With r2SCAN, we obtain for a (0001)-oriented NbIr3 surface (P6_3/mmc) (8.9 Å film) a surface energy of 2.79 J/m². Calculations on a (10-10)-oriented YAgAl surface (P-62m) (6.2 Å film) with HSE06 yield a theoretical band gap of 0.00 eV. With r2SCAN+rVV10, we obtain for the (100) surface of MgPtGa3 (I4mm) (7.6 Å film) a work function of 3.89 eV. Calculations on KGaPo2 (I4/mcm) with PBEsol (remark: without LO-TO splitting) yield a highest zone-center phonon frequency of 195 cm⁻¹. Calculations on ordered HfTa1.5Nb0.5WSi2 (Pm) with r2SCAN yield a bulk modulus of 215 GPa. With optB86b-vdW, we obtain for a (110)-oriented La4AgIn surface (P4/mmm) (11.1 Å film) a work function of 3.28 eV. With HSE06, we obtain for a (010)-oriented HfTiSi surface (Pnma) (3.6 Å film) a density of states within about 0.2 eV of the Fermi level of 1.197 states/eV per atom. Calculations on the (110) surface of RhPdZnAl (P4mm) (10.7 Å film) with HSE06 yield a density of states within about 0.2 eV of the Fermi level of 0.276 states/eV per atom. Calculations on a (110)-oriented ordered Mg0.5Zn0.5Sc surface (P4/mmm) (4.7 Å film) with PET-OMAD-S (machine-learned potential) yield a surface energy of 1.16 J/m². Calculations on a neutral Pb vacancy (next to 3 S and 3 Te) in Pb2STe (P-1) (32-atom cell, from the pure elements) with PBEsol (remark: doubtful) yield a formation energy of 1.80 eV. With optB88-vdW, we obtain for a (100)-oriented ordered Cd0.6Zn0.4Se0.4Te0.6 surface (Imm2) (8.7 Å film) an electron affinity of 4.02 eV. Calculations on VCu2 (P6/mmm) with SevenNet-0 (machine-learned potential) yield a volume of 12.2 Å³ per atom.